Computed values

[TASK] regular Si atom (as a self-trapping site) near the interface of amorphous SiO2 on amorphous InGaZnO4, 0.4 Å into the amorphous SiO2 from interface 2, at a site bonded to 4 O (remark: one site in one model; shallow levels aren't counted): thermodynamically stable charge state for all Fermi levels in the gap of amorphous InGaZnO4 = 0.00 e